Task: estimate the PBEsol result for rhombohedral chromium(III) fluoride (CrF₃) (space group R3̄c, #167) ((0001)-plane biaxial strain: +2.4%).
Answer: mean atomic volume 12.0 Å^3/atom